Calculated properties

Q: What does PBEsol on HSE06 geometries give for osmium at the hafnium position (Os(Hf)) in baddeleyite-type hafnia (charge -3, spin 1/2, about C1 symmetry, nucleus: Os with 4 O at 1.97 to 2.09 Å and 1 Hf at 2.62 Å, part of the defect and with the most spin) (remark: transition-metal guests' couplings missed their lab check; this charge is never the stable one; the orbital term is left out, and may be large; the isotropic part lacks core polarization)?
A: The axial part b of the ¹⁸⁹Os hyperfine interaction (A∥ = a_iso + 2b) is -78.9 MHz.

Task: estimate the HSE06 hybrid DFT result for osmium at the titanium position (Os(Ti)) in tetragonal STO (charge +3, spin 1/2, about C1 symmetry, nucleus: Os with 6 O at 1.82 to 1.89 Å, part of the defect and with the most spin) (remark: transition-metal guests' couplings missed their lab check; some of the distortion may be the host's own; the orbital term is left out, and may be large; the isotropic part lacks core polarization; in a test radical the isotropic part was over 25% off the all-electron value).
Answer: axial part b of the ¹⁸⁹Os hyperfine interaction (A∥ = a_iso + 2b) -75.5 MHz

Q: What does PBEsol on HSE06 geometries give for osmium at the magnesium position (Os(Mg)) in MgO (magnesium oxide) (charge +1, spin 1/2, about D4h symmetry, nucleus: Os with 6 O at 2.07 to 2.14 Å, part of the defect and with the most spin) (remark: transition-metal guests' couplings missed their lab check; the orbital term is left out, and may be large; the isotropic part lacks core polarization)?
A: The axial part b of the ¹⁸⁹Os hyperfine interaction (A∥ = a_iso + 2b) is -83.8 MHz.